Computed values

r²SCAN+rVV10 gives SnCd$_{3}$Rb$_{2}$P$_{4}$ (Cm, no. 8) a shortest Cd–P distance of 2.50 Å, a shortest Sn–P distance of 2.53 Å and a shortest Rb–P distance of 3.35 Å. r2SCAN predicts that Sc$_{7}$FeCl$_{12}$ (R-3, no. 148) has an average QTAIM atomic volume of Fe of 25.9 Å^3, an average QTAIM atomic volume of Sc of 11.2 Å^3 and an average QTAIM atomic volume of Cl of 30.1 Å^3. r2SCAN gives Sn$_{2}$In$_{3}$Mg$_{8}$ (Cmmm, no. 65) a mean interband ε″ (800–2500 nm) of 30. r2SCAN gives Na4Y3InO8 (R-3m) an energy offset between the first and second valence bands of 0.00 eV. r²SCAN+rVV10 gives AlYbCsSe$_{3}$ (Cmcm, no. 63) a real permittivity ε′ at 633 nm of 4.8 and an imaginary part of the dielectric constant at a wavelength of 633 nm of 1.2. r²SCAN+rVV10 predicts that C$_{4}$H$_{6}$Ag$_{2}$Mo$_{4}$N$_{6}$O$_{13}$ (P-1, no. 2) has a bulk modulus B$_{0}$ of 38 GPa. r2SCAN gives In$_{2}$Na$_{2}$S$_{3}$ (C2/m, no. 12) a shortest In–S distance of 2.51 Å and a shortest Na–S distance of 2.90 Å. r2SCAN predicts that Sn$_{6}$Rh$_{4}$La (I-42m, no. 121) (remark: metallic, and in good metals electrons carry most of the heat) has a Pugh's ductility index (B/G) of 2.13, a longitudinal speed of sound of 4.63 km s⁻¹, a shear wave velocity of 2.49 km s⁻¹, a v$_{m}$ of 2.78 km s⁻¹, a characteristic Debye temperature Θ of 297 K and a glass limit of κ$_{lat}$ of 0.69 W m⁻¹ K⁻¹.